Computed values

We ran r2SCAN + SOC on LaIrO3 in Pnma, no. 62 (remark: The undoped crystal's own electrons and holes change the coefficient by 10 μV/K or more up to 10¹⁹ per cm³ at 900 K, and the second set's often at heavier doping and lower temperature too. Those values hang on the gap, and on giving electrons and holes the same relaxation time. r2SCAN usually makes a gap too narrow. HSE06 gives these bands a gap of 2.16 eV) and found that its intrinsic Seebeck coefficient at 600 K with DOS scattering is 184 μV/K and its intrinsic Seebeck coefficient at 900 K with DOS scattering is 54 μV/K.
We ran r2SCAN + SOC on CaC6 in R-3m (remark: The undoped crystal's own electrons and holes change the coefficient by 10 μV/K or more up to 10²¹ per cm³ at 300 K, up to 10²¹ at 600 K and up to 10²¹ at 900 K, and the second set's often at heavier doping and lower temperature too. Those values, of which some even have their sign reversed, hang on the overlap, and on giving electrons and holes the same relaxation time. r2SCAN can close a real gap. HSE06 gives these bands no gap) and found that its intrinsic Seebeck coefficient at room temperature with DOS scattering is -3 μV/K, its intrinsic Seebeck coefficient at 600 K with DOS scattering is -6 μV/K and its intrinsic Seebeck coefficient at 900 K with DOS scattering is -8 μV/K.
When Ag2SiSe3 in P2_1/c, no. 14 is calculated with r2SCAN + SOC (remark: The undoped crystal's own electrons and holes change the coefficient by 10 μV/K or more up to 10¹⁸ per cm³ at 900 K, and the second set's often at heavier doping and lower temperature too. Those values hang on the gap, and on giving electrons and holes the same relaxation time. r2SCAN usually makes a gap too narrow. HSE06 gives these bands a gap of 1.68 eV), the intrinsic Seebeck coefficient at 900 K with DOS scattering is -597 μV/K.
We ran HSE06 + SOC on Cu3NbTe3S in R3m, no. 160 and found that its intrinsic Seebeck coefficient at 900 K with DOS scattering is 751 μV/K.